r2SCAN+rVV10 gives Ti4CoAg (P4/mmm) an enthalpy of formation of -0.2 eV/atom.
r2SCAN predicts that Ti3BC3 (#123) has an enthalpy of formation of -0.9 eV/atom.
r2SCAN gives CrFeCoPb (F-43m) an enthalpy of formation of 0.6 eV/atom.
PET-OMAD-S+D3(BJ) (machine-learned potential) predicts that ScInCl4Br2 (C2) has an enthalpy of formation of -1.7 eV/atom.
r2SCAN+D3(BJ)-ATM gives Ca2S3O3 (C2) an enthalpy of formation of -1.6 eV/atom.
PBEsol gives Mo2Ag2Cu (#107) an enthalpy of formation of 0.4 eV/atom.
HSE06 gives CdZn3SeTe3 (#38) an enthalpy of formation of -0.6 eV/atom.
MACE-MPA-0 (machine-learned potential) predicts that VRuAgZn (#216) has an enthalpy of formation of 0.1 eV/atom.
PBEsol gives LiPbIrH6 (#216) an enthalpy of formation of -0.2 eV/atom.
PBEsol predicts that ScPdCuNi3 (#160) has an enthalpy of formation of -0.4 eV/atom.
PET-OMat-S (machine-learned potential) predicts that MgLi2SiTe4 (#121) has an enthalpy of formation of -0.6 eV/atom.
r2SCAN predicts that Sc6Ir3NiPd2 (#65) has an enthalpy of formation of -1.0 eV/atom.
HSE06 predicts that ScFeGa5 (#123) has an enthalpy of formation of -0.2 eV/atom.
r2SCAN predicts that PtCuAl2 (#187) has an enthalpy of formation of -0.5 eV/atom.
PBEsol predicts that In3AlSb4 (#25) has an enthalpy of formation of -0.1 eV/atom.
r2SCAN gives Ag2ZnSiSe2S2 (#7) an enthalpy of formation of -0.5 eV/atom.
LDA predicts that TaAu (#129) has an enthalpy of formation of -0.1 eV/atom.
OFR2 gives KSrNb2O6 (#123) an enthalpy of formation of -2.9 eV/atom.
SOGGA predicts that Cd4SnTe5 (R-3m) has an enthalpy of formation of -0.3 eV/atom.
PBEsol gives Hg3ZnSe2Te2 (Amm2) an enthalpy of formation of -0.2 eV/atom.
PBEsol predicts that SrCaF4 (#166) has an enthalpy of formation of -4.0 eV/atom.
PET-OMat-S (machine-learned potential) gives Mn3Ga (#225) an enthalpy of formation of -0.1 eV/atom.
PBEsol gives Hf2Ta3VC4 (#5) (remark: doubtful: it relaxed to a cell whose proportions differ from the given one's by over 8%) an enthalpy of formation of -0.7 eV/atom.
LDA predicts that NaZr2PTe2 (R-3m) has an enthalpy of formation of -1.2 eV/atom.
LDA predicts that RbNa2SbO4 (#121) has an enthalpy of formation of -1.8 eV/atom.
PBEsol gives zinc metagermanate (ZnGeO3) (#38) an enthalpy of formation of -1.6 eV/atom.
PET-OMAD-S (machine-learned potential) predicts that Ag3Al5 (Fmm2) has an enthalpy of formation of -0.1 eV/atom.
vdW-DF-cx gives La2Ir2Au (#71) (remark: doubtful: it includes the strain energy of another functional's geometry) an enthalpy of formation of -0.6 eV/atom.
r2SCAN+D3(BJ)-ATM predicts that Ag2GeS2Se (#36) has an enthalpy of formation of -0.3 eV/atom.
r2SCAN+D3(BJ) gives Hf2VPt (#225) an enthalpy of formation of -0.5 eV/atom.
HSE06 predicts that BaCaCu2Zn2 (#164) has an enthalpy of formation of -0.1 eV/atom.
BEEF-vdW gives AgCu5 (#189) an enthalpy of formation of 0.1 eV/atom.